Simulation summary

Nb2IrZn3 in #194
functional: r²SCAN
theoretical VBM–CBM gap: 0.00 eV

Rb2TlLuF6 in #14
functional: HSE
theoretical VBM–CBM gap: 6.21 eV

CsTlPb2F6 in #146
functional: HSE
theoretical VBM–CBM gap: 4.80 eV

Ba3Bi2TeO9 in C2
functional: DD-r²SCANH with spin-orbit coupling
theoretical VBM–CBM gap: 2.35 eV